crystal & space group & case & method & remark & result \\
\hline
RhI$_3$ on the Al/Rh-terminated (110) surface of RhAl & - & - & detailed balance with unit sticking on r2SCAN+rVV10//rev-vdW-DF2 & the same calculation in rev-vdW-DF2 missed its lab check on binding energies; some starts fell apart, so it may be short-lived & log₁₀ of the desorption rate coefficient in s⁻¹ at 200 °C -52.7; log₁₀ of the desorption rate coefficient in s⁻¹ at 300 °C -40.4; log₁₀ of the desorption rate coefficient in s⁻¹ at 400 °C -31.8 \\
[Cu(CH$_2$N$_5$)(H$_2$O)$_5$]⁺(aq) + CH$_2$N$_5$⁻(aq) ⇌ [Cu(CH$_2$N$_5$)$_2$(H$_2$O)$_3$](aq) + 2 H$_2$O & - & ligand, in any protonation state: 5-aminotetrazolate & ωB97M-V/SMD//B3LYP-D4 with 12 explicit outer waters & this method missed its lab check; the method's mean absolute error on like measurements is 1.8 log units; a structure keeps a stray imaginary mode & log₁₀ K$_{bind}$ (25 °C) 3.3; standard molar Gibbs energy of reaction at 25 °C -19.1 kJ mol⁻¹ \\
random substitutional bcc W$_{0.25}$Ta$_{0.75}$ alloy at the midpoint of the (110) GSFE curve for slip vector 1/2[1$\bar{1}$1] & - & solute atoms not allowed to segregate & r2SCAN meta-GGA & rough & excess volume of the fault per unit area 0.17 Å \\
TMCS on bare Ru(0001) & - & coverage 0.99 per nm², reacted: split into SiC3H9 (on Ru) and Cl (on Ru), 1 Si-Cl bond opened & r2SCAN+rVV10 & this method missed its lab check; other products may be lower & adsorption energy of the reacted state relative to the gas-phase molecule (negative if exothermic) -2.24 eV \\
pristine Si(100) in the p(2×2) buckled-dimer reconstruction after an uptake of 1.7 HF nm⁻² & - & recoil ejection of F from the surface, T = 0 K, cell area A = 1.18 nm², E$_{recoil}$ = 6.825 eV, outward and ⊥ surface, outermost F bound to 1 surface Si, single trajectory & r2SCAN molecular dynamics & - & potential energy gain after 6.76 fs 1.56 eV; potential energy gain after 14.83 fs 3.21 eV; potential energy gain after 23.83 fs 4.30 eV; potential energy gain after 35.83 fs 5.12 eV; potential energy gain after 49.33 fs 5.53 eV \\
gaseous Mg(NH2)2 & - & name: diamidomagnesium & ωB97M-V//ωB97X-D3(BJ) & - & N(2p) character of the hole left by vertical ionisation 98 %; r$_{rms}$ (ionized orbital, vertical ionization) 2.2 Å \\
In-Ga-Zn oxide (amorphous, 10:1:1 metal atomic ratio) & - & O atom (bonded to 3 In; 3.42 Å from the defect) at an O vacancy holding one H (charge +1; as H on metal; the missing O was bonded to 4 In; nearest metals In at 2.2 Å, In at 2.2 Å, In at 2.5 Å, In at 3.1 Å and Zn at 3.4 Å) & r2SCAN meta-GGA & such values missed their lab check; a learned potential made the glass & oxygen-17 quadrupolar coupling C_Q 6.23 MHz; asymmetry parameter η of the electric field gradient tensor 0.56 \\
amorphous HfF4 & - & reaction Hf* + 4 F* + 4 CH4(g) → Hf vacancy + Hf(CH3)4(g) + 4 HF(g) at a top Hf atom (originally bonded to 6 F), 1.39 nm² cell & ωB97M-V//r2SCAN+rVV10 & r2SCAN+rVV10 missed its lab check on which materials etch; one site of one small amorphous model & energy change of the overall reaction per etched atom 12.63 eV \\
gaseous NiCl2(NMe3) & - & name: dichloro(trimethylamine)nickel & ωB97X-D3(BJ) & - & Ni–Cl distance (center to ligand) 2.143 Å; Ni–N separation 2.043 Å; Cl–Ni–Cl angle 145 °; smallest Cl–Ni–N bond angle 104 °; maximum bond angle θ(Cl-Ni-N) 105 ° \\
In-Ga-Zn oxide (amorphous, 1:3:2 metal atomic ratio) & - & Zn atom (bonded to 5 O; 3.44 Å from the defect) at an O vacancy holding one H (charge -1; as H on metal; the missing O was bonded to 3 Ga; nearest metals Ga at 1.6 Å, Ga at 1.8 Å, Ga at 2.1 Å, Ga at 3.4 Å and Ga at 3.6 Å) & r2SCAN meta-GGA & not checked against measurements; a learned potential made the glass; metals trap two of the electrons, and in HSE06 such forms are almost never as stable as charge +1; without the cell's charged background, about 0.2 eV higher per unit of positive charge; with the core hole its sign may differ & ΔE$_B$(Zn 1s, initial state) with respect to the pristine-film Zn average -0.15 eV; defect-induced initial-state shift in the Zn 1s binding energy of the same atom -0.03 eV \\
amorphous Si3N4 with 4.3 NH2 and 4.3 NH per nm² & - & reaction [C4H8O]* + Ru(tmm)(CO)3 → [C4H8O]Ru(tmm)(CO)2* + CO (Ru(tmm)(CO)3 = tricarbonyl(trimethylenemethane)ruthenium) at a full inhibitor layer of butanal (bound by butanal → C4H8O*; 0.9 per nm²), 1.16 nm² cell & ωB97M-V//r2SCAN+rVV10 & not checked against measurements; a spectator ligand has slipped on or left its metal; its edge-sharing tetrahedra may be unusually reactive; one patch of a glass that a learned potential made; the slab has a lower form & saddle-point energy relative to the isolated reactants 2.10 eV; energy barrier with respect to the adsorbed state 2.94 eV; reaction energy from the separated reactants to the adsorbed products 1.78 eV; net reaction energy with reactants and products at infinite separation 1.79 eV \\
interstitial hydrogen near the interface between amorphous Al$_2$O$_3$ and the underlying amorphous InGaZn$_4$O$_7$ & - & 1.5 Å inside a-Al$_2$O$_3$ from interface 2, coordinated by 1 O (q = +1) or 2 Al (q = -1), E$_F$ = E$_V$ of a-InGaZn$_4$O$_7$, H$_2$ molecule reference & HISS & one site in one model; its depth differs with its charge; not checked against measurements & E$_{form}$(q = +1) -3.55 eV \\
bare (110) face of tungsten & - & reaction HfCl4 → HfCl3* + Cl* at a full inhibitor layer of 1,2,4-triazole (bound by triazole → C2H3N3*; 2.7 per nm²), less one molecule per cell,, lateral cell area: 1.48 nm² & r2SCAN+rVV10 & not checked against measurements; an unconfirmed saddle & saddle-point energy relative to the isolated reactants -3.26 eV; energy barrier with respect to the adsorbed state 0.13 eV; ΔE$_{TS}$, inhibited minus uninhibited surface, each at its best site -0.24 eV \\
C & Fd-3m & vacancy of C next to a vacancy of C, charge +1, spin 1/2, about Cs symmetry, nucleus: C with 4 C at 1.54 to 1.56 Å, 2.43 Å from the atom with the most spin, mean of 2 alike, the lower in isotropic coupling's size of 2 such & r2SCAN on HSE06 geometries & may be spin-contaminated; in a test radical the isotropic part was over 25% off the all-electron value & carbon-13 contact hyperfine coupling 22.9 MHz; axial component b of the carbon-13 hyperfine tensor (A∥ = a + 2b) 2.92 MHz \\
In-Ga-Zn oxide (amorphous, 1:2:1 metal atomic ratio) & - & O atom (bonded to 1 In and 2 Ga; 3.51 Å from the defect) at an O vacancy holding one H (charge -1; as H on metal; the missing O was bonded to 3 In and 1 Ga; nearest metals Ga at 2.3 Å, In at 2.3 Å, In at 2.4 Å, In at 2.5 Å and Zn at 3.1 Å) & HSE06 on r2SCAN geometries & such values missed their lab check; a learned potential made the glass; it may ionize in a larger cell; metals trap two of the electrons, and in HSE06 such forms are almost never as stable as charge +1; includes a lasting rearrangement of the glass & oxygen-17 quadrupolar coupling C_Q 4.53 MHz \\
H$_2$S adsorbed on amorphous SiO$_2$ (F: 4.1 nm⁻²) & - & molecular adsorption, coverage 0.69 nm⁻² & rev-vdW-DF2//r2SCAN+rVV10 & not checked against measurements; one small patch, and a learned potential made the glass; the surface is metastable, as it has a lower form & energy of adsorption, negative when adsorption is favorable -0.26 eV \\
amorphous Al2O3 with 7.2 OH per nm² & - & reaction [C6H6N]* + Mo(C6H6)2 → [C6H6N]Mo(C6H6)* + C6H6 at a full inhibitor layer of aniline (bound by aniline + OH* → C6H6N* + H2O; 4.5 per nm²), less one molecule per cell,, 1.11 nm² cell, gas at 10 Pa & transition-state theory on rev-vdW-DF2//r2SCAN+rVV10 & not checked against measurements; a structure isn't fully relaxed; from a constrained structure, not a true saddle; one patch of a glass that a learned potential made; the slab has a lower form; the true top may be higher; with estimated vibrations & log10 of the reaction probability at 250 °C -22.4 \\
gas-phase formation of Nb(SiH$_3$)F$_4$ and SiH$_3$F from NbF$_5$ and Si$_2$H$_6$ by silylation & - & - & PW6B95-D3(BJ)//ωB97X-D3(BJ) & not checked against measurements & enthalpy of reaction at 298 K 28.3 kJ mol⁻¹ \\
AlN (aluminum nitride) & - & C$_{Al}$ defect, charge -2, spin 1/2, about Cs symmetry, nucleus: Al with 4 N at 1.88 to 1.95 Å, 3.15 Å from the atom with the most spin, mean of 2 alike & r2SCAN on HSE06 geometries & this charge is never the stable one; the isotropic part lacks core polarization & ²⁷Al isotropic hyperfine coupling constant 45.9 MHz; b(²⁷Al) = (A$_∥$ − A$_{iso}$)/2 2.68 MHz \\
gaseous CaBr & - & name: calcium monobromide & B2GP-PLYP-D3(BJ)//ωB97X-D3(BJ) & not checked against measurements & vertical IP 6.07 eV; IP_ad 6.05 eV; vertical first electron affinity 1.14 eV; electron affinity E(optimized neutral) − E(optimized anion) 1.22 eV; vertical detachment energy (VDE) of the anion 1.22 eV \\
thermal ALD of Al3Ti on Al-terminated Al3Ti(110) from Ti(CH3CH(CH3)O)4, then Al(N(CH3)2)3, then H2 & - & doses: 10 Pa for 2 s then 100 Pa for 10 s then 100 Pa for 10 s, with 5 s purges & a mean-field microkinetic model on RPBE//rev-vdW-DF2 (worse than guessing on published processes) & this model missed its lab check; the model has no sink for the precursor's carbon, so any that stays limits growth; saturation is unsure, as dense layers rebuild the surface; the cycles deposit an excess of the co-reactant's metal; the co-reactant alone keeps depositing its own metal & net Al deposition per ALD cycle at 400 °C 2.0 atoms/nm²; net Ti deposition per ALD cycle at 400 °C 0.00 atoms/nm² \\
O$_2$ interstitial in amorphous Ga$_2$O$_3$ & - & site beside a cavity, triplet O$_2$ when q = 0, no metal–O bond at either end & r2SCAN meta-GGA & a learned potential made the glass; not checked against measurements, and a related check on crystals missed; one site in one model & (0/2−) CTL below the CBM 0.93 eV; (0/−) CTL below the CBM 0.96 eV; (−/2−) CTL below the CBM 0.91 eV \\
the reaction CH3* → CH2* + H* on Co/Si-terminated CoSi(100) & - & - & harmonic transition-state theory on r2SCAN+rVV10//rev-vdW-DF2 & the same calculation in rev-vdW-DF2 missed its lab check on barriers; the slab's lower magnetic state isn't used & 200 °C forward rate constant, log10(k/s⁻¹) 7.9; 300 °C forward rate constant, log10(k/s⁻¹) 8.8; 400 °C forward rate constant, log10(k/s⁻¹) 9.4; log₁₀(k_−1/s⁻¹), reverse step, per site with θ = 1 for each reacting adsorbate, T = 300 °C 12.7 \\
SiBrI$_2$* → SiI$_2$* + Br* on the Si-terminated TaSi$_2$(10$\bar{1}$2) surface & - & - & rev-vdW-DF2 & - & Br-Si bond length in the transition state (breaking bond) 3.10 Å; imaginary frequency of the transition state (magnitude, rigid slab) 51 cm⁻¹; net QTAIM charge on the adsorbate in the transition state -0.63 e; zero-point energy correction to the forward activation energy -0.01 eV \\